Computed values

Task: estimate the HSE06 result for PGO (space group No. 143).
Answer: calculated minimum direct energy gap 3.59 eV, calculated E_g (with SOC) 3.39 eV and calculated minimum vertical band gap in the presence of SOC 3.43 eV
As measured, it has a band gap of 3.2 eV (single crystal, approximate).

Task: estimate the r2SCAN+rVV10 result for cesium actinium protactinium sulfide (Cs3Ac3PaS8) (space group No. 166).
Answer: electron effective mass m* 0.87 m_e

Q: What does HSE06 give for yttrium platinum phosphide (YPt3P) (space group No. 99)?
A: The calculated E_g (with SOC) is 0.00 eV.

Task: estimate the r2SCAN result for Sc4Rh2Pd3 intermetallic (space group No. 164).
Answer: interband imaginary permittivity ε″ at 0.5 eV 67, interband imaginary permittivity ε″ at 0.75 eV 52, interband imaginary permittivity ε″ at 1 eV 40, interband imaginary permittivity ε″ at 1.25 eV 27, interband imaginary permittivity ε″ at 1.5 eV 19 and interband imaginary permittivity ε″ at 2 eV 13

Q: What does r2SCAN give for rubidium bismuth oxide (RbBiO2) (space group No. 15)?
A: The electron effective mass m* is 0.79 m_e.

Task: estimate the r2SCAN+rVV10 result for SbOF3 (space group No. 74).
Answer: number of electrons in occupied 2p states per F atom 5.5 and normalized first moment of the occupied F 2p projected density of states about the VBM -3.29 eV

Task: estimate the r2SCAN+rVV10 result for TlCuThSe3 (space group Cmcm).
Answer: bulk/shear modulus ratio 2.37, longitudinal sound velocity 2.81 km s⁻¹, transverse speed of sound 1.46 km s⁻¹, mean sound velocity v_m 1.64 km s⁻¹, Debye temp. 162 K and minimum phonon thermal conductivity 0.36 W m⁻¹ K⁻¹

Task: estimate the r2SCAN+rVV10 result for Cs2AgBi (space group Cmcm).
Answer: mean atoms-in-molecules (AIM) charge on Cs 0.68 e, mean atoms-in-molecules (AIM) charge on Ag -0.35 e and mean atoms-in-molecules (AIM) charge on Bi -1.01 e